Computed values

Crystal	Case	Functional	Remark	¹⁷O quadrupole coupling constant (C_Q) [MHz]
reduced-density amorphous InGaZnO4 (ρ = 4.75 g cm⁻³)	O atom (bonded to 1 Ga and 2 Zn; 3.84 Å from the defect) at interstitial H (charge -1; as a hydroxyl; nearest metals Zn at 2.4 Å, Zn at 2.4 Å, Zn at 2.5 Å, Zn at 2.5 Å and Ga at 2.6 Å)	HSE06 on r2SCAN geometries	such values missed their lab check; a learned potential made the glass; it may ionize in a larger cell; metals trap two of the electrons, and in HSE06 such forms are almost never as stable as charge +1	5.13